First-principles data

formula; system; theory; remark; result
near-interface regular oxygen atom, a-HfO2 on a-InGaZnO4; 0.8 Å into the amorphous HfO2 from interface 1, total charge +1, reaction: O-H → H on another O, sought towards the channel's middle; HISS; "one path at one site in one model; may include a change elsewhere in the stack; the products have a lower arrangement; not checked against measurements"; "reverse barrier 0.54 eV; reaction energy (final less initial state) -0.24 eV"
near-interface Si dangling bond with three O back-bonds at SiO2/Si-strained Si0.75Ge0.25(001); 3.6 Å into the amorphous SiO2 from interface 2, total charge 0, reaction: Si• + H2 → Si-H + H; HISS; "one path at one site in one model; the products have a lower arrangement; the same calculation in HSE06 missed its lab check"; "reverse barrier 0.25 eV; reaction energy (final less initial state) 0.24 eV"
amorphous InGaZnO4 with an OH coverage of 6.9 nm⁻²; etch step *In + *OH + HF(g) + HF(g) → *In-F + HF(g) + H2O(g) (HF turning OH into H2O, with a second HF as the proton's relay, with its F going to In), 1.16 nm² cell; rev-vdW-DF2//r2SCAN+rVV10; "not checked against measurements; a higher saddle may lie on the way; one patch of a glass that a learned potential made; the saddle covers only a later part of the step; the saddle covers only part of the step; the surface is metastable, as it has a lower form"; reverse barrier (from the adsorbed products) 0.02 eV
clean ruthenium (0001) surface; "reaction WCl4* → WCl3* + Cl* (further dissociation; following WCl5 → WCl4* + Cl*; the grafted W is bonded to four Ru of the surface), 1.01 nm² cell"; RPBE//r2SCAN+rVV10; not checked against measurements; reverse barrier 0.11 eV
a regular O atom near the interface of HfO2/SiO2 on Si(001); 1.0 Å into the amorphous SiO2 from interface 1, the upper (001) face of Si against SiO2, total charge +1, reaction: H in a bond of the channel → H on the interface's O; hybrid DFT (HSE06); "one path at one site in one model; not checked against measurements"; reverse barrier 1.25 eV
an O vacancy near the interface of amorphous Al2O3 on bixbyite In2O3(001); 2.5 Å into the bixbyite In2O3 from interface 2, total charge +1, reaction: H in the O vacancy → the vacancy + H on a nearby anion; HISS; "one path at one site in one model; the products have a lower arrangement; not checked against measurements"; "reverse barrier 0.81 eV; reaction energy (final less initial state) 1.27 eV"
chlorinated rutile TiO2(110), with 2.6 terminal Cl and 2.6 bridging Cl per nm²; etch step *TiCl + HCl(g) → *TiCl-Cl + H (on 1 O) (HCl splitting its H-Cl bond), 1.15 nm² cell; rev-vdW-DF2//r2SCAN+rVV10; "not checked against measurements; a higher saddle may lie on the way; includes the strain of a crowded layer; other bonds change too; sensitive to the slab's thickness; the product isn't quite the equation's; the saddle covers only a later part of the step; the saddle covers only part of the step"; reverse barrier 0.43 eV
hydroxylated α-cristobalite SiO2(101) with 4.9 single silanols per nm²; reaction O-H* + Hf(NEtMe)4 → O-Hf(NEtMe)3* + HNEtMe (first ligand exchange), 1.63 nm² cell; ωB97M-V//r2SCAN+rVV10; "r2SCAN+rVV10 missed its lab check on barriers; a barrierless path may exist; a lower path may exist; other bonds change too"; "reverse barrier (from the adsorbed products) 1.92 eV; overall barrier (largest rise from any state to a later one, desorption included) 0.24 eV"
OH-terminated α-Al2O3(0001) with a bridging-OH coverage of 15.3 per nm²; reaction O-H* + BCl3 → O-BCl2* + HCl (first ligand exchange), 1.37 nm² cell; RPBE//r2SCAN+rVV10; "r2SCAN+rVV10 missed its lab check on barriers; other bonds change too"; "reverse barrier (from the adsorbed products) 0.35 eV; overall barrier (largest rise from any state to a later one, desorption included) 0.38 eV"
β-Si3N4(0001) with 6.0 NH2 and 6.0 NH per nm²; "etch step (*N)2(*NH)Ge(NH2) + HF(g) → (*N)2(*NH)GeF + NH3(g) (HF replacing NH2; Ge in place of the reacting Si atom), 1.50 nm² cell"; HSE06-D3(BJ)//r2SCAN+rVV10; "r2SCAN+rVV10 missed its lab check on barriers; a higher saddle may lie on the way; the saddle covers only a later part of the step; the saddle covers only part of the step"; reverse barrier (from the adsorbed products) 1.21 eV
Si(100)(2×1)-Cl, one Cl atop each dimer atom; "etch step (*Ge)SiCl3 + *Ge-Cl → *Ge-*Ge + SiCl4(g) (SiCl4 leaving, with a neighbour's Cl; once the site has reacted with 2 Cl2; Ge in place of three of the site's Si neighbours), 1.18 nm² cell"; HSE06-D3(BJ)//r2SCAN+rVV10; "r2SCAN+rVV10 missed its lab check on barriers; includes the strain of a crowded layer; other bonds change too"; reverse barrier (from the adsorbed products) 1.50 eV
clean InP(110) surface; "reaction CBr4(g) → CBr3* + Br* (dissociative adsorption; CBr3 goes to the P atom and Br to the In atom) at two top atoms that surface each other across a trough (bare In and bare P), 1.47 nm² cell"; HSE06-D3(BJ)//r2SCAN+rVV10; "r2SCAN+rVV10 missed its lab check on barriers; other bonds change too"; reverse barrier 1.96 eV
O vacancy near the amorphous Al2O3/β-Ga2O3(-201) interface; 1.1 Å into the amorphous Al2O3 from interface 1, total charge +2, reaction: H in the O vacancy + H on a nearby anion → the vacancy + H2; hybrid DFT (HSE06); "one path at one site in one model; the products have a lower arrangement; not checked against measurements"; reverse barrier 0.26 eV
H-terminated Si(110) except at the reaction site; "reaction SiH3* + H* → SiH2* + H2(g) (elimination from an adsorbed fragment; the group's H leaves with the other site's H) at two bonded surface atoms (Ge-SiH3 and Ge-H), 1.25 nm² cell"; HSE06-D3(BJ)//r2SCAN+rVV10 with a ωB97M-V cluster correction; "not checked against measurements; may be too high, as the path was followed without spin; the path's product lies well above the lowest"; reverse barrier (from the adsorbed products) 0.45 eV
bare Ge(100)-p(2×2) buckled-dimer surface; "etch step (*Ge)2(*GeCl)GeCl → (*Ge)2GeCl2 + *Ge (Cl moving from its neighbour; once the site has reacted with 1 Cl2), 1.28 nm² cell"; HSE06-D3(BJ)//r2SCAN+rVV10; "r2SCAN+rVV10 missed its lab check on barriers; other bonds change too; the product isn't quite the equation's"; reverse barrier 1.19 eV
aminated monoclinic HfO2 (001), bearing 3.8 bridging NH2 per nm² and 3.8 bridging OH per nm²; etch step *Hf + *OH + HF(g) + NH3(g) → *Hf-F + H2O(g) + NH3(g) (HF turning OH into H2O, with NH3 as the proton's relay), 1.06 nm² cell; r2SCAN+rVV10; "not checked against measurements; other bonds change too; the barrier may be largely the molecule's release from another site; the surface is metastable, as it has a lower form"; "reverse barrier (from the adsorbed products) 0.57 eV; overall barrier (largest rise from any state to a later one, desorption included) 1.58 eV"
near-interface regular oxygen atom, a-HfO2 on a-In3GaZn2O8; 5.5 Å into the amorphous HfO2 from interface 1, total charge +1, reaction: O-H → H on another O, sought towards the channel's middle; DFT (r2SCAN); "one path at one site in one model; may include a change elsewhere in the stack; the products have a lower arrangement; not checked against measurements"; "reverse barrier 0.17 eV; reaction energy (final less initial state) 0.13 eV"
a-HfO2/a-InGaZn4O7 interface with a nearby oxygen vacancy; 0.6 Å into the amorphous InGaZn4O7 from interface 1, total charge +2, reaction: H in the O vacancy + H on a nearby anion → the vacancy + H2; hybrid DFT (HSE06); "one path at one site in one model; the products have a lower arrangement; not checked against measurements"; "reverse barrier 0.04 eV; reaction energy (final less initial state) 0.82 eV"
threefold-coordinated Ge atom bonded to two Ge and one O, close to the Al2O3/Ge(001) interface; 0.3 Å into the Ge from interface 2, the lower (001) face of Ge against Al2O3, total charge 0, reaction: Ge• + H2 → Ge-H + H; hybrid DFT (HSE06); "one path at one site in one model; the released atom ends up bonded, not free; an end point may not be fully relaxed; more than one step, with one saddle converged; not checked against measurements"; reverse barrier 0.72 eV
As dangling bond (back-bonds to one As, one Ga and one In) near Al2O3 on In0.5Ga0.5As(001) with an As-terminated surface; 1.3 Å into the In0.5Ga0.5As from interface 1, the upper As-terminated (001) face of In0.5Ga0.5As against Al2O3, total charge 0, reaction: As• + H2O → As-OH + H; hybrid DFT (HSE06); "one path at one site in one model; the released atom ends up bonded, not free; an end point may not be fully relaxed; may include a change elsewhere in the stack; more than one step, with one saddle converged; not checked against measurements"; reverse barrier 0.69 eV
Si dangling bond back-bonded to three O atoms near the Si(001)/SiO2 interface, model 2; 2.6 Å into the amorphous SiO2 from interface 1, total charge 0, reaction: Si-H + H2O → Si-OH + H2; DFT (r2SCAN); "one path at one site in one model; the products have a lower arrangement; not checked against measurements"; "reverse barrier 2.59 eV; reaction energy (final less initial state) -0.78 eV"
a Si dangling bond (backed by three Si) near the interface of Al2O3 on Si(001); 0.5 Å into the Si from interface 2, the lower (001) face of Si against Al2O3, total charge 0, reaction: Si• + HF → Si-F + H; r2SCAN+rVV10; "one path at one site in one model; the released atom ends up bonded, not free; an end point may not be fully relaxed; more than one step, with one saddle converged; the path dips below its end; the products have a lower arrangement; not checked against measurements"; reverse barrier 0.45 eV
near-interface regular oxygen atom, a-Al2O3 on a-InGaZn4O7; 5.1 Å into the amorphous Al2O3 from interface 2, total charge +1, reaction: O-H → H on another O, sought towards the channel's middle; DFT (r2SCAN); "one path at one site in one model; the products have a lower arrangement; not checked against measurements"; "reverse barrier 0.62 eV; reaction energy (final less initial state) 0.99 eV"
a-HfO2/a-In2O3 interface with a nearby oxygen vacancy; 0.0 Å into the amorphous HfO2 from interface 1, total charge +2, reaction: H in the O vacancy + H on a nearby anion → the vacancy + H2; hybrid DFT (HSE06); "one path at one site in one model; not checked against measurements"; reverse barrier 0.18 eV
near-interface regular oxygen atom, a-Al2O3 on a-InGa3Zn2O8; 1.2 Å into the amorphous Al2O3 from interface 2, total charge +1, reaction: O-H → H on another O, sought towards the channel's middle; HISS; "one path at one site in one model; the products have a lower arrangement; not checked against measurements"; "reverse barrier 1.34 eV; reaction energy (final less initial state) -0.41 eV"
Si_3≡C• defect near the interface of SiO2 on the polar faces of 4H-SiC; 0.8 Å into the 4H-SiC from interface 2, the C face, (000-1), of 4H-SiC against SiO2, total charge 0, reaction: C• + H2O → C-OH + H; r2SCAN+rVV10; "one path at one site in one model; the released atom ends up bonded, not free; an end point may not be fully relaxed; not checked against measurements"; reverse barrier 0.78 eV
an O vacancy near the interface of amorphous SiO2 on amorphous InGaZnO4 (model 2); 5.4 Å into the amorphous SiO2 from interface 1, total charge 0, reaction: Si-Si + H2S → Si-SH + H-Si; RPBE; "one path at one site in one model; an end point may not be fully relaxed; more than one step, with one saddle converged; not checked against measurements"; reverse barrier 1.77 eV
H-terminated Si(001)-(2×1) apart from the reaction site, with one C atom in the nearest equivalent top-layer site not bonded to the reaction site; reaction Ge2H6(g) → GeH3* + GeH3* (dissociative adsorption) at the two atoms of one dimer (bare Si and bare Si), 2.36 nm² cell; rev-vdW-DF2//r2SCAN+rVV10; "r2SCAN+rVV10 missed its lab check on barriers; a lower path may exist; other bonds change too; the product isn't quite the equation's"; reverse barrier 1.38 eV
interfacial Ge dangling bond (O₂Ge back-bonds) at the Ge(001)/GeO2 interface, structural model 2; 1.1 Å into the amorphous GeO2 from interface 1, total charge 0, reaction: Ge• + H2 → Ge-H + H; HISS; "one path at one site in one model; the products have a lower arrangement; not checked against measurements"; "reverse barrier 0.02 eV; reaction energy (final less initial state) 1.12 eV"
AlN(0001) with adsorbed H; "reaction GaCl3(g) + H* → GaCl2* + HCl(g) (exchange with a surface group; the molecule's Cl atom bonds to the surface group's H atom, and the rest of the molecule stays on the surface) at a surface Al atom, H on three top atoms in four, 1.00 nm² cell"; HSE06-D3(BJ)//r2SCAN+rVV10; "not checked against measurements; other bonds change too"; reverse barrier (from the adsorbed products) 1.36 eV
O vacancy near the interface of SiO2 deposited on the polar faces of GaN; 0.7 Å into the amorphous SiO2 from interface 1, the Ga face, (0001), of GaN against SiO2, total charge +2, reaction: H in the O vacancy + H on a nearby anion → the vacancy + H2; hybrid DFT (HSE06); "one path at one site in one model; not checked against measurements"; reverse barrier 0.96 eV
missing oxygen atom near the interface of o-Hf0.5Zr0.5O2(100) on a-SiO2; 5.0 Å into the amorphous SiO2 from interface 1, total charge 0, reaction: Si-Si + H2O → Si-OH + H-Si; RPBE; "one path at one site in one model; may include a change elsewhere in the stack; the products have a lower arrangement; not checked against measurements"; reverse barrier 2.30 eV